Compound & Symmetry & Method & Remark & C11 [GPa] & C12 [GPa] & C13 [GPa] & C33 [GPa] & C44 [GPa] \\
\hline
TiPd2Cd & P4/mmm & PBEsol & doubtful: the cell is unstable against strain in DFT & 129.2 & 155.0 & 131.5 & 152.2 & 63.23 \\
CaGa2Se4 & P-42m & PBEsol & - & 46.91 & 43.05 & 22.64 & 50.72 & -3.58 \\
hexagonal intermetallic Mo$_{3}$Rh & P6$_{3}$/mmc, hexagonal & PBEsol & doubtful: the cell is unstable against strain in DFT & 108.2 & 432.8 & 239.0 & 370.9 & 38.85 \\
rhombohedral cesium mercury antimonide (CsHgSb) & R3m, rhombohedral & PET-OMat-S (machine-learned potential) & - & 44.98 & 15.32 & 3.60 & 28.16 & -0.05 \\
CaZnO2 & P-4m2 & PBEsol & doubtful: the cell is unstable against strain in DFT & 166.8 & 186.9 & 76.83 & 56.01 & 20.30 \\
tetragonal intermetallic MoCu & P4/mmm, tetragonal & PET-OMAD-S (machine-learned potential) & - & 328.0 & 171.7 & 153.3 & 280.7 & 121.8 \\
tetragonal tin mercury magnesium telluride (SnHg$_{2}$MgTe$_{4}$) & I$\bar{4}$, tetragonal & MACE-MPA-0 (machine-learned potential) & doubtful: the cell is unstable against strain in DFT & 41.20 & 33.20 & 32.79 & 40.46 & -9.77 \\
trigonal Pb$_{6}$S$_{3}$Se$_{2}$Te & P3m1, trigonal & MACE-MPA-0 (machine-learned potential) & - & 34.93 & 39.44 & 15.11 & 44.33 & 8.05 \\
hexagonal intermetallic Pd$_{2}$Ni$_{3}$In$_{3}$ & P$\bar{6}$2m, hexagonal & PBEsol & doubtful: the cell is unstable against strain in DFT & 112.5 & 193.3 & 119.9 & 148.2 & 59.68 \\
trigonal cesium scandium manganese chloride (CsScMnCl$_{6}$) & P312, trigonal & MACE-MPA-0 (machine-learned potential) & - & 44.92 & 39.96 & 12.05 & 13.61 & 0.37 \\
tetragonal platinum nickel aluminum germanide (Pt$_{2}$Ni$_{4}$AlGe$_{5}$) & I4/mmm, tetragonal & PET-OMat-S (machine-learned potential) & - & 125.4 & 130.8 & 117.1 & 122.1 & -17.97 \\
rhombohedral rubidium silver fluoride (RbAgF$_{2}$) & R$\bar{3}$m, rhombohedral & PET-MAD-S 1.6+D3(BJ) (machine-learned potential) & - & 15.89 & 16.44 & 28.29 & 83.79 & -1.83 \\